Simulation summary

Within DLPNO-CCSD(T)/CBS//B3LYP-D4 plus ωB97M-V/SMD solvation with no outer waters and a literature proton hydration energy, the aqueous equilibrium [Pb(C2H3N3)(H2O)5]²⁺ ⇌ [Pb(C2H2N3)(H2O)3]⁺ + 2 H2O + H⁺ (ligand, in any protonation state: 1,2,4-triazole) (remark: the same calculation in ωB97M-V/SMD missed its lab check; the method's mean absolute error on like measurements is 4.4 log units) is found to have an acid dissociation constant (pKa) at 25 °C of 3.3. gaseous GeH2(NMe2)2 (name: bis(dimethylamino)germane) was studied in B2GP-PLYP-D3(BJ)//ωB97X-D3(BJ) (remark: not checked against measurements), where its ionization energy without geometry relaxation equals 8.10 eV and its adiabatic IE equals 7.40 eV. gaseous Hf(OH) (name: hydroxohafnium) was studied in CCSD(T)//ωB97X-D3(BJ) (remark: not checked against measurements; more diffuse functions might bind the anion more; the ion is at best metastable), where its electron affinity (adiabatic) equals -0.04 eV. AlHCl(ads) → AlH(ads) + Cl(ads) on RhAl(110) with mixed Al/Rh termination was studied in harmonic transition-state theory on r²SCAN+rVV10//rev-vdW-DF2 (remark: the same calculation in rev-vdW-DF2 missed its lab check on barriers; a bond is so stretched that an adsorbate may be little more than its pieces), where its log10 of the forward rate constant in s⁻¹ at 200 °C equals 2.4, its log10 of the forward rate constant in s⁻¹ at 300 °C equals 4.2 and its log10 of the forward rate constant in s⁻¹ at 400 °C equals 5.4. the aqueous process that converts HCl + Zn(OH)(OGa(OH)2(H2O))(H2O)2 to Ga(OH)3(H2O) + ZnCl(OH)(H2O)2 (un-ionized molecules at 1 M in pure water, without explicit solvation) was studied in LC-ωPBE-D3(BJ)/SMD//B3LYP-D4 (remark: checked against only a few measurements), where its ΔrG(25 °C) equals -38.0 kJ mol⁻¹. Si–Si bond rupture on H₂O attack in aqueous medium (silicon represented by the cluster Si(OH)3–SiH3) (2 additional explicit water molecules, pure water, associative mechanism) was studied in ωB97M-V/C-PCM//B3LYP-D4 (remark: this method missed its lab check; the change with temperature is unreliable), where its log10 k (Eyring, per bond, k in s⁻¹, 80 °C, pure water) equals -3.9 and its log10 k (Eyring, per bond, k in s⁻¹, 160 °C, pure water) equals -2.7. the CH4 + clean bixbyite Y2O3(111) system (0.52 intact molecules per nm²) was studied in rev-vdW-DF2//r²SCAN+rVV10, where its adsorption energy (negative if bound) equals -0.27 eV. Within B2GP-PLYP-D3(BJ)//ωB97X-D3(BJ), the appearance of Br⁺ from gaseous RuBr(CO)4 under electron impact (co-products: Ru(CO)4 + 2 e⁻) (remark: not checked against measurements) is found to have a minimum energy thermochemically required for the reaction at 0 K of 13.88 eV. Within scalar-relativistic PBE0, an isolated neutral Ba–Re atom pair (lowest state found, impact parameter b = 0, vs. Ecm) (remark: not checked against measurements) is found to have an apsis of the collision at 300 eV of 1.015 Å, an apsis of the collision at 1000 eV of 0.762 Å and an apsis of the collision at 3000 eV of 0.562 Å. the reaction Ta((CH3)3CN)(N(CH3)2)2(NH2)* → Ta((CH3)3CN)(N(CH3)2)2(NH)* + H* on N-terminated ε-TaN(10-11) was studied in harmonic transition-state theory on optB88-vdW//rev-vdW-DF2 (remark: the same calculation in rev-vdW-DF2 missed its lab check on barriers), where its log10 of the forward rate constant in s⁻¹ at 200 °C equals 8.4, its log10 of the forward rate constant in s⁻¹ at 300 °C equals 9.6, its log10 of the forward rate constant in s⁻¹ at 400 °C equals 10.4 and its base-10 logarithm of the per-site reverse rate constant in s⁻¹ at 300 °C and unit coverages equals -3.9. Within PBE0-D3(BJ)/SMD//B3LYP-D4, the aqueous cleavage of the Si-N bond of Si(NH2)2F-NHSiH3 (a cluster model of silicon nitride) by water (helped by acetic acid) (3 added explicit waters, c(etchant) = 1 mol/L, associative path instead of the lowest path located) (remark: this method missed its lab check; ωB97M-V's Si-N barriers are far below those from measured etch rates) is found to have a ΔG‡ at 25 °C (maximum rise in G from the reactants or any prior minimum) of 36.2 kJ mol⁻¹. Within PBEsol ΔSCF on r²SCAN geometries, a pair made of a zinc-on-gallium antisite defect and an interstitial hydrogen atom in InGaZnO4 (P2/m, no. 10) (Ga and Zn ordered in rows, charge 0, atom: O with 1 Ga at 1.86 Å and 3 Zn at 1.94 to 2.23 Å, 1.9 Å from the defect) (remark: such values missed their lab check) is found to have an O 1s core-level shift relative to the same site in the perfect crystal of -0.32 eV and an O 1s core-level binding energy shift relative to the average over O sites in the perfect crystal of -0.06 eV. Molybdenum incorporated on the boron sublattice in c-BP (charge state +1, 2 unpaired electrons, free-carrier scattering neglected) was studied in PBEsol (partly with r²SCAN force constants) + T-matrix and Boltzmann transport (remark: the same calculation in r2SCAN missed its lab check on dopants that give free carriers; leaves out scattering by the defect's spin or reorientation; from a small supercell, whose images affect the defect strongly), where its defect density threshold for 10% suppression of κph at room temperature equals 1.3e+18 cm⁻³ and its defect density threshold for 50% suppression of κph at room temperature equals 2.2e+19 cm⁻³. Within PBE0-D3(BJ), the gas-phase reaction [ZnHEt]2 → 2 ZnHEt (remark: not checked against measurements) is found to have a dissociation enthalpy at 298 K of 46.2 kJ mol⁻¹ and an entropy of reaction, ΔS_rxn (T = 298 K, P = 1 bar) of 156 J/(mol K). In-substituted 3C-SiC (F-43m, 0.926% of the C sublattice, dopant concentration 4.5×10²⁰ cm⁻³) (periodically doped with neutral impurities, r2SCAN cell parameters from before doping) was studied in r2SCAN (remark: not checked against measurements), where its average relative lattice constant change expected on relaxing the supercell equals 0.333 %, its dopant lattice expansion coefficient β = (Δa/a)/N equals 7.43 Å^3 and its calculated strain-induced band-gap shift (dopant lattice strain only) equals 0.006 eV. the surface reaction SiH3CH2CHCH2* → SiH2CH2CHCH2* + H* on the Si-terminated PtSi(011) surface (axes b < a < c) was studied in r²SCAN+rVV10//rev-vdW-DF2 (remark: not checked against measurements), where its reaction energy E_rxn, non-interacting separate adsorbates equals -1.13 eV. Ir(C2H4)2 adsorbed on the Ir(111) surface was studied in rev-vdW-DF2, where its net charge of the adsorbed species by Bader analysis equals 0.08 e, its ΔΦ upon adsorption (1 adsorbate per 1.03 nm²) equals -1.05 eV and its largest harmonic frequency of the adsorbed species equals 3099 cm^-1. Within transition-state theory on rev-vdW-DF2//r²SCAN+rVV10, the reaction [CH3O]* + Ru(tmm)(CO)3 → [CH3O]Ru(tmm)(CO)2* + CO (Ru(tmm)(CO)3 = tricarbonyl(trimethylenemethane)ruthenium) at a full inhibitor layer of trimethoxy(propyl)silane (bound by Si(nPr)(OMe)3 → SiC5H13O2* + CH3O*; 1.7 per nm²), less one molecule per cell, on clean TiN (100) facet (supercell area 1.78 nm², p_gas = 10 Pa) (remark: not checked against measurements; a spectator ligand has slipped on or left its metal; from a constrained structure, not a true saddle; with estimated vibrations) is found to have a log₁₀ of the net reaction rate per surface site (s⁻¹) at 150 °C, side reactions ignored of -10.4, a log₁₀ of the net reaction rate per surface site (s⁻¹) at 250 °C, side reactions ignored of -8.9 and a log₁₀ of the net reaction rate per surface site (s⁻¹) at 350 °C, side reactions ignored of -7.8. the gas-phase reaction AlBr3 + H2O → AlBr2(OH) + HBr was studied in ωB97M-V//PBE0-D3(BJ) (remark: not checked against measurements), where its reaction enthalpy at 298 K equals 14.7 kJ mol⁻¹, its reaction Gibbs energy, ΔrG, at T = 298 K and p = 1 bar equals 12 kJ mol⁻¹, its reaction Gibbs energy, ΔrG, at T = 500 K and p = 1 bar equals 8 kJ mol⁻¹ and its reaction Gibbs energy, ΔrG, at T = 700 K and p = 1 bar equals 5 kJ mol⁻¹. Within DD-RSH-CAM, cadmium incorporated on the silicon sublattice in α-Si3N4 (P31c, no. 159) (Wyckoff position 6c, coordinated by 4 N at an average distance of 1.73 Å) (remark: this charge state isn't settled) is found to have a shortest Cd–N separation, defect charge -2 of 2.07 Å, a Cd displacement from the ideal lattice site, charge state -2 of 0.07 Å, a shortest Cd–N separation, defect charge -4 of 2.06 Å and a Cd displacement from the ideal lattice site, charge state -4 of 0.09 Å. the gas-phase reaction LaCl2(OtBu) → LaCl2 + OtBu was studied in a collision-limit estimate on PBE0-D3(BJ) (remark: not checked against measurements), where its maximum possible log10 k∞ at 200 °C, k∞ in s⁻¹ equals -34.5, its maximum possible log10 k∞ at 300 °C, k∞ in s⁻¹ equals -25.1 and its maximum possible log10 k∞ at 400 °C, k∞ in s⁻¹ equals -18.6. An added O atom (bonded to 6 Ti at 2.16 to 2.27 Å; 4.3 Å into the electrode from the electrode's outer plane) at O on N's site (4.3 Å into the electrode from the electrode's outer plane) in a stack of monoclinic ZrO2(010) between TiN(001) electrodes with 5.5 more O per nm² was studied in PBEsol ΔSCF on r²SCAN geometries (remark: atoms' shifts narrowly missed their lab check; one small model of the interface), where its O 1s binding energy relative to the Fermi level, calibrated to one measured line equals 531.34 eV. Within one-shot HSE06 on r²SCAN+rVV10 orbitals and geometries, an unsupported 8-cation-layer Hf0.5Zr0.5O2 (100) slab cleaved from the tetragonal P42/nmc phase (indexed with a = 3.6 Å, b = 3.6 Å, c = 5.2 Å, alternating Hf/Zr layers, coverage of 3 H2O per 37 Å² surface cell on each side) (remark: the same calculation in r2SCAN+rVV10 missed its lab check; it may have no barrier to the lower form; only metastable) is found to have a surface energy σ (mean of both faces, relative to the crystal and free H2O at 0 K) of -0.18 J m⁻². polar orthorhombic (Pca21) HfO2 with Al on 12.5% of the cation sites and compensating vacancies on 3.12% of the O sites (stress-free, one quasi-random Hf28Al4O62 cell) was studied in PBEsol (remark: not checked against measurements; a more distorted form of the stress-free polar phase is lower), where its a equals 5.243 Å, its b lattice parameter equals 4.976 Å and its unit-cell parameter c equals 5.026 Å. Within ωB97M-V//ωB97X-D3(BJ), electron-impact cracking of SiH(OSiH3) gas to SiH⁺ + SiH3O + 2e⁻ (remark: not checked against measurements) is found to have a minimum energy thermochemically required for the reaction at 0 K of 13.04 eV. One HCl molecule in non-crystalline SiC hydrogenated to 42 at.% H (cell formula Si40C44H60) (guest in the most stable position of one cell, its centre 2.29 Å from the nearest atom of the empty glass, nearest guest–host pair H–C at 1.70 Å) was studied in r²SCAN+rVV10 (remark: not checked against measurements; the glass is a bond-switching model; for the intact gas, which may also react with the glass), where its insertion energy (from the gas phase, negative when bound) equals -0.13 eV and its zero-point energy (ZPE) contribution to the energy of solution equals 0.05 eV. Within HISS, the O-site N dopant in amorphous InGaZnO (In/Ga/Zn = 2/1/3) (O site originally coordinated by two Zn at 1.94 and 1.97 Å and two In at 2.12 and 2.27 Å) (remark: a learned potential made the glass; not checked against measurements, and a related check on crystals missed; one site in one model) is found to have a charge-state transition level (+/-) under the CBM of 1.18 eV and a charge-state transition level (+/-) referenced to the VBM of 1.97 eV. As measured, VSi2 (P6222) has a work function of 3.2 eV (298 K). A (10-11)-oriented surface of VSi2 (P6_222, no. 180) (outer planes as cut: Si/Si2/Si/VSi at depths of 0.0/0.6/1.2/1.7 Å) was studied in optB88-vdW//rev-vdW-DF2 (remark: not checked against measurements), where its vacuum work function equals 5.16 eV. Within PBE0-D3(BJ)/SMD//B3LYP-D4, Si–Si bond scission by OH⁻ in water for the silicon model cluster Si(OH)3–SiH3 (plus 2 explicit H2O, etchant conc. 1 M, proceeding associatively) (remark: this method missed its lab check; the change with temperature is unreliable) is found to have a log10 of the Eyring rate constant per bond (s⁻¹) at 80 °C and 1 M etchant of 4.9. the aqueous conversion of [Co(C3H2O4)(H2O)4] (octahedral, quartet, ligand bound by 2 carboxyl O) to [Co(C3H2O4)(H2O)3] (trigonal bipyramidal, quartet, ligand bound by 2 carboxyl O) (balanced by liquid water; ligand, in any protonation state: malonate) was studied in ωB97M-V/SMD//B3LYP-D4 with no outer waters (remark: not checked against measurements), where its standard Gibbs free energy change at 25 °C equals 9.9 kJ mol⁻¹. An In atom (with a share of the trapped electrons; neighbours O at 2.11, 2.12, 2.14 and 2.31 Å; nearest metal Ga at 2.75 Å; 1.92 Å from the defect) at an O vacancy (charge 0; the missing O was bonded to 3 In and 1 Ga; nearest metals Ga at 1.6 Å, In at 1.9 Å, In at 2.4 Å, In at 2.4 Å and Ga at 3.5 Å) in amorphous In-Ga-Zn oxide (In:Ga:Zn = 2:1:2) was studied in HSE06 ΔSCF on r²SCAN geometries (remark: not checked against measurements; a learned potential made the glass), where its In 3d core-level binding energy shift relative to the In average in the defect-free film equals -0.09 eV. Within r²SCAN with semicore states, an In atom (bonded to 6 O at 2.05 to 2.37 Å) in amorphous ternary oxide containing indium and zinc in a mole ratio of 2 to 1 (defect-free quenched configuration #1) (remark: such values missed their lab check, which had only other elements; a learned potential made the glass; the sign means little, as η is near 1) is found to have a ¹¹⁵In quadrupolar coupling constant C_Q of 231 MHz.